First-principles data

According to r²SCAN, Cr<sub>2</sub>UO<sub>6</sub>(0001) (P-31m) (on: anion) has an adsorption energy of atomic hydrogen on a surface anion of -0.83 eV.
According to r2SCAN+U, La<sub>5</sub>Mo<sub>2</sub>O<sub>12</sub>(01-2) (C2) has an adsorption energy of atomic hydrogen on a surface anion of -0.66 eV.
At the r2SCAN+U level, a triclinic Mg2MnWO6(011) slab (P-1, #2) (on: anion) shows an adsorption energy of atomic hydrogen on a surface anion of -0.23 eV.
According to r²SCAN, the (100) surface of NbBO4 (I41/amd) (on: anion) has an adsorption energy of atomic hydrogen on a surface anion of -0.02 eV.